Calculated properties

## K3RbBr4 in Cmmm, on the lattice of K3RbCl4
HSE06+BSE results
n_BSE(589 nm): 1.852

## WNb2CN2 in Amm2
r2SCAN+SOC results
mean atomic volume: 10.8 Å³/atom

## PdSr2Ge in Amm2
r2SCAN results
total EPC strength λ: 0.437
conduction-electron mean free path at 300 K: 3.938 nm

## magnesium molybdate in P21/c
r2SCAN+rVV10 results
enthalpy of formation: -2.39 eV atom⁻¹
experimental value: MgMoO4 (C2/m): formation enthalpy = -329.9 kcal/mol (298 K)

## NiCuBa2Ge6 in Amm2, same cell size and shape as Ba2CuAgGe6
r2SCAN results
remark: without LO-TO splitting
highest-frequency Γ mode without LO–TO splitting: 195 cm-1

## CuGePS in R3m, +1.12% shear deformation between [1-100] and [11-20]
HISS results
energy difference ΔE with respect to the unstrained lattice: 0.398 meV atom⁻¹
tangential stress: 0.611 GPa

## HfCaN2 in R-3m
ωB97X results
calculated bandgap energy: 5.97 eV

## HgRb2GeSe4 in I-42m
PET-OMat-S (machine-learned potential) results
enthalpy of formation: -0.69 eV atom⁻¹

## AcCsSe2 in P63/mmc
r2SCAN results
lowest Γ-point phonon frequency excluding acoustic modes (imaginary reported as negative): 25.42 cm-1
mean clamped-ion dielectric constant: 4.465
isotropically averaged refractive index n(λ → ∞): 2.113
linear birefringence (e-ray index minus o-ray index): -0.154

## K2PoI6 in I4/m
PBEsol results
enthalpy of formation: -1.00 eV atom⁻¹

## CaZnIn5 in P4/mmm
PET-MAD-S 1.6 (machine-learned potential) results
bulk modulus B: 41 GPa

## ordered Sr3Sn0.5Si0.5O in Fm-3m
r2SCAN results
enthalpy of formation: -1.60 eV atom⁻¹